First-principles data

crystal & symmetry & theory & result \\
\hline
BaRhIn3 & Pnma & DFT-r2SCAN & principal component of the electric field gradient at the barium site 8.93 ×10²¹ V/m²; electric field gradient asymmetry η at the barium nucleus 0.00; Ba quadrupolar coupling magnitude 51.0 MHz; highest nuclear quadrupole resonance frequency of barium 25.5 MHz; principal component of the electric field gradient at the rhodium site 0.51 ×10²¹ V/m²; electric field gradient asymmetry η at the rhodium nucleus 0.90 \\
Tl$_2$AgPbBr$_6$ & P2$_1$/c, no. 14 & r2SCAN+rVV10 & principal component of the electric field gradient at the thallium site -3.53 ×10²¹ V/m²; electric field gradient asymmetry η at the thallium nucleus 0.43; principal component of the electric field gradient at the silver site -1.34 ×10²¹ V/m²; electric field gradient asymmetry η at the silver nucleus 0.50; principal component of the electric field gradient at the lead site 2.64 ×10²¹ V/m²; electric field gradient asymmetry η at the lead nucleus 0.90 \\
CrFe$_2$Pt & I4/mmm, no. 139 & DFT-r2SCAN & principal component of the electric field gradient at the chromium site 0.62 ×10²¹ V/m²; electric field gradient asymmetry η at the chromium nucleus 0.00; Cr quadrupolar coupling magnitude 2.24 MHz; highest nuclear quadrupole resonance frequency of chromium 1.12 MHz; principal component of the electric field gradient at the iron site 3.74 ×10²¹ V/m²; electric field gradient asymmetry η at the iron nucleus 0.00 \\
Ba$_2$AlSi & Amm2, no. 38 & DFT-r2SCAN & principal component of the electric field gradient at the aluminum site 1.80 ×10²¹ V/m²; electric field gradient asymmetry η at the aluminum nucleus 0.34; Al quadrupolar coupling magnitude 6.40 MHz; highest nuclear quadrupole resonance frequency of aluminum 1.88 MHz; principal component of the electric field gradient at the silicon site -0.90 ×10²¹ V/m²; electric field gradient asymmetry η at the silicon nucleus 0.75 \\
Sr$_2$N$_2$S & C2/c, no. 15 & DFT-r2SCAN & principal component of the electric field gradient at the strontium site -6.40 ×10²¹ V/m²; electric field gradient asymmetry η at the strontium nucleus 0.63; Sr quadrupolar coupling magnitude 47.2 MHz; highest nuclear quadrupole resonance frequency of strontium 7.61 MHz; principal component of the electric field gradient at the nitrogen site 0.46 ×10²¹ V/m²; electric field gradient asymmetry η at the nitrogen nucleus 0.64 \\
C$_{12}$H$_7$NO$_3$ & P$\bar{1}$, no. 2 & r2SCAN+rVV10 & principal component of the electric field gradient at the nitrogen site -2.38 ×10²¹ V/m²; electric field gradient asymmetry η at the nitrogen nucleus 0.11; N quadrupolar coupling magnitude 1.18 MHz; highest nuclear quadrupole resonance frequency of nitrogen 0.916 MHz \\
Pb$_3$MgBr$_8$ & R$\bar{3}$m, no. 166 & r2SCAN+rVV10 & principal component of the electric field gradient at the lead site 8.69 ×10²¹ V/m²; electric field gradient asymmetry η at the lead nucleus 0.03; principal component of the electric field gradient at the magnesium site 0.103 ×10²¹ V/m²; electric field gradient asymmetry η at the magnesium nucleus 0.00; Mg quadrupolar coupling magnitude 0.496 MHz; highest nuclear quadrupole resonance frequency of magnesium 0.149 MHz \\
CaLaGa4 & Immm & DFT-r2SCAN & principal component of the electric field gradient at the calcium site -1.05 ×10²¹ V/m²; electric field gradient asymmetry η at the calcium nucleus 0.11; Ca quadrupolar coupling magnitude 1.04 MHz; highest nuclear quadrupole resonance frequency of calcium 0.222 MHz; principal component of the electric field gradient at the lanthanum site -3.14 ×10²¹ V/m²; electric field gradient asymmetry η at the lanthanum nucleus 0.05 \\
Sc$_2$CuAu$_3$ & P4mm, no. 99 & DFT-r2SCAN & principal component of the electric field gradient at the copper site -2.07 ×10²¹ V/m²; electric field gradient asymmetry η at the copper nucleus 0.00; Cu quadrupolar coupling magnitude 11.0 MHz; highest nuclear quadrupole resonance frequency of copper 5.50 MHz \\
TiAs & P63/mmc & DFT-r2SCAN & principal component of the electric field gradient at the titanium site -1.76 ×10²¹ V/m²; electric field gradient asymmetry η at the titanium nucleus 0.00; Ti quadrupolar coupling magnitude 10.5 MHz; highest nuclear quadrupole resonance frequency of titanium 2.26 MHz \\
Ca$_2$YW$_2$O$_8$(AsO$_4$) & I4$_1$/a, no. 88 & DFT-r2SCAN & principal component of the electric field gradient at the calcium site -1.57 ×10²¹ V/m²; electric field gradient asymmetry η at the calcium nucleus 0.70; Ca quadrupolar coupling magnitude 1.55 MHz; highest nuclear quadrupole resonance frequency of calcium 0.315 MHz; principal component of the electric field gradient at the yttrium site -6.94 ×10²¹ V/m²; electric field gradient asymmetry η at the yttrium nucleus 0.00 \\
C8H14MgN4O8 & P21/c & r2SCAN+rVV10 & principal component of the electric field gradient at the magnesium site 0.85 ×10²¹ V/m²; electric field gradient asymmetry η at the magnesium nucleus 0.19; Mg quadrupolar coupling magnitude 4.07 MHz; highest nuclear quadrupole resonance frequency of magnesium 1.21 MHz \\
RbTl2ScF6 & P21/c & DFT-r2SCAN & principal component of the electric field gradient at the scandium site 1.00 ×10²¹ V/m²; electric field gradient asymmetry η at the scandium nucleus 0.92; Sc quadrupolar coupling magnitude 5.34 MHz; highest nuclear quadrupole resonance frequency of scandium 1.04 MHz \\
NiHfON & P2$_1$/m, no. 11 & DFT-r2SCAN & principal component of the electric field gradient at the nitrogen site 2.36 ×10²¹ V/m²; electric field gradient asymmetry η at the nitrogen nucleus 0.45; N quadrupolar coupling magnitude 1.17 MHz; highest nuclear quadrupole resonance frequency of nitrogen 1.01 MHz \\
CaIn$_2$Sn$_6$ & C2/m, no. 12 & DFT-r2SCAN & principal component of the electric field gradient at the calcium site 0.72 ×10²¹ V/m²; electric field gradient asymmetry η at the calcium nucleus 0.09; Ca quadrupolar coupling magnitude 0.710 MHz; highest nuclear quadrupole resonance frequency of calcium 0.152 MHz; principal component of the electric field gradient at the indium site -4.95 ×10²¹ V/m²; electric field gradient asymmetry η at the indium nucleus 0.97 \\
Rb$_3$Sc$_2$TiSe$_6$ & C2/m, no. 12 & r2SCAN+rVV10 & principal component of the electric field gradient at the scandium site 0.32 ×10²¹ V/m²; electric field gradient asymmetry η at the scandium nucleus 0.22; Sc quadrupolar coupling magnitude 1.71 MHz; highest nuclear quadrupole resonance frequency of scandium 0.365 MHz; principal component of the electric field gradient at the titanium site 7.03 ×10²¹ V/m²; electric field gradient asymmetry η at the titanium nucleus 0.43 \\
NiRh$_4$Ga$_3$ & R$\bar{3}$m, no. 166 & DFT-r2SCAN & principal component of the electric field gradient at the nickel site 7.60 ×10²¹ V/m²; electric field gradient asymmetry η at the nickel nucleus 0.00; Ni quadrupolar coupling magnitude 29.8 MHz; highest nuclear quadrupole resonance frequency of nickel 14.9 MHz \\
Magnus' green salt (diamminedichloroplatinum(II)) & - & r2SCAN+rVV10 & principal component of the electric field gradient at the nitrogen site -2.98 ×10²¹ V/m²; electric field gradient asymmetry η at the nitrogen nucleus 0.10; N quadrupolar coupling magnitude 1.47 MHz; highest nuclear quadrupole resonance frequency of nitrogen 1.14 MHz; principal component of the electric field gradient at the chlorine site 19.9 ×10²¹ V/m²; electric field gradient asymmetry η at the chlorine nucleus 0.03 \\
CoTeSe & P3m1, no. 156 & r2SCAN+rVV10 & principal component of the electric field gradient at the selenium site 4.41 ×10²¹ V/m²; electric field gradient asymmetry η at the selenium nucleus 0.00 \\
Ta2Nb4C3As3 & C2/c & DFT-r2SCAN & principal component of the electric field gradient at the tantalum site 4.10 ×10²¹ V/m²; electric field gradient asymmetry η at the tantalum nucleus 0.25; Ta quadrupolar coupling magnitude 314 MHz; highest nuclear quadrupole resonance frequency of tantalum 66.9 MHz \\
LaAuGa$_2$ & Cmcm, no. 63 & DFT-r2SCAN & principal component of the electric field gradient at the lanthanum site 5.44 ×10²¹ V/m²; electric field gradient asymmetry η at the lanthanum nucleus 0.00; La quadrupolar coupling magnitude 27.1 MHz; highest nuclear quadrupole resonance frequency of lanthanum 5.81 MHz \\
XeTe$_4$O$_4$F$_{20}$ & P$\bar{1}$, no. 2 & r2SCAN+rVV10 & principal component of the electric field gradient at the xenon site -220 ×10²¹ V/m²; electric field gradient asymmetry η at the xenon nucleus 0.02; Xe quadrupolar coupling magnitude 606 MHz; highest nuclear quadrupole resonance frequency of xenon 303 MHz \\
Cu15Al4Sn & P4/mmm & DFT-r2SCAN & principal component of the electric field gradient at the tin site 1.75 ×10²¹ V/m²; electric field gradient asymmetry η at the tin nucleus 0.00 \\
LiTlPbI$_4$ & P2$_1$/m, no. 11 & r2SCAN+rVV10 & principal component of the electric field gradient at the lead site 19.2 ×10²¹ V/m²; electric field gradient asymmetry η at the lead nucleus 0.34 \\